Q: What does r²SCAN give for MgBeAl$_{4}$Si$_{2}$N$_{8}$ [Pm]?
A: The calculated E$_{g}$ is 5.21 eV.

Task: estimate the HSE result for SrCaSeS [R3m].
Answer: calculated lowest direct bandgap 3.85 eV and calculated SOC-corrected band gap 2.99 eV